DFT results

Compound & Symmetry & System & Functional & Remark & Work function [eV] \\
\hline
(10-10)-oriented AuCrTe2 surface & #166 & 5.7 Å thick layer & HSE06 & - & 4.99 \\
(11-20)-oriented Mg4RhAu2Ag surface & #166 & 11.3 Å thick layer & LDA & - & 4.08 \\
(100)-oriented Mg2Si surface & #129 & 6.2 Å thick layer & sX-LDA & - & 4.07 \\
(010)-oriented HfNiP surface & #62 & 3.7 Å thick layer & TM & - & 4.32 \\
(110)-oriented Sr5CaZn4 surface & #123 & 5.4 Å thick layer & PBEsol & - & 2.68 \\
(010)-oriented Ca3PdCu surface & #11 & 8.3 Å thick layer & optB88-vdW & - & 2.18 \\
(10-10)-oriented stage-1 LiC6 surface & - & 11.2 Å thick layer & LDA & - & 5.73 \\
(100)-oriented Au2Cu2Sn surface & #127 & 6.9 Å thick layer & LDA & doubtful & 4.32 \\
(110)-oriented AuAgIn surface & #107 & 10.1 Å thick layer & r2SCAN & - & 4.46 \\
(110)-oriented CoCu3Al4 surface & #123 & 8.2 Å thick layer & HSE06 & doubtful & 4.62 \\
(101)-oriented IrIn2 surface & #140 & 12.8 Å thick layer & GAM & - & 4.21 \\
(001)-oriented Sr2Au surface & #58 & 6.7 Å thick layer & r2SCAN & - & 2.71 \\
(001)-oriented La2AsSe surface & #141 & 12.1 Å thick layer & rev-vdW-DF2 & doubtful & 2.93 \\
(100)-oriented CaRuCoAs2 surface & #119 & 5.9 Å thick layer & r2SCAN & doubtful: the cell's symmetry or starting geometry may have kept it from a lower structure & 3.97 \\
FeAsSe & P21/c & (010) surface, 11.6 Å film & LDA & - & 4.73 \\
(100)-oriented HfNb2B4 surface & #71 & 7.9 Å thick layer & HSEsol & - & 4.11 \\
(10-10)-oriented La2Cu3Si surface & #194 & 4.8 Å thick layer & vdW-DF-cx & - & 1.66 \\
LaBiTe & Pnma & (100) surface, 8.0 Å film & HSE06 & - & 4.38 \\
(110)-oriented W5As4 surface & #87 & 20.3 Å thick layer & r²SCAN+SOC & - & 4.13 \\
BaAuSn & - & (100) film, about 10 Å thick (on the ordered crystal's own axes), with Ge for the outermost Sn & r2SCAN & - & 2.59 \\
(100)-oriented CaCo2B2N surface & #139 & 3.4 Å thick layer & PBEsol+SOC & - & 4.14 \\
TiCoPtGa & - & (100) film, about 10 Å thick & PBEsol & - & 4.38 \\
Mn3Ir & Pm-3m & (111) surface, 4.1 Å film & PBEsol+SOC & - & 5.18 \\
Sc4Pd2Ag & - & (0001) surface slab, ~15 Å thick, indexed on the ordered crystal's axes, outermost Sc replaced by Lu & r2SCAN & - & 2.60 \\
MoAlSb & - & (100) surface slab, about 9 Å thick, with thallium in place of the outermost aluminum & vdW-DF3-opt1 & - & 4.26 \\
(101)-oriented Ca2MgCu4 surface & #140 & 12.0 Å thick layer & r2SCAN & - & 3.36 \\
YB2C & Pbam & (100) surface, 13.4 Å film & LDA & - & 3.32 \\
(010)-oriented Zr3S surface & #63 & 5.0 Å thick layer & r2SCAN & - & 3.89 \\
(100)-oriented BaIn2Ir4Sn4 surface & #121 & 10.6 Å thick layer & PBEsol & - & 4.29 \\
(010)-oriented La2Ni2Ga surface & #15 & 11.0 Å thick layer & HSE06 & - & 2.95 \\
(010)-oriented Ta11W surface & #65 & 13.9 Å thick layer & PBEsol & - & 4.83 \\
(110)-oriented HfFeIrGa surface & #216 & 8.7 Å thick layer & HSE03 & doubtful: this k-mesh is coarse for a metal & 4.43 \\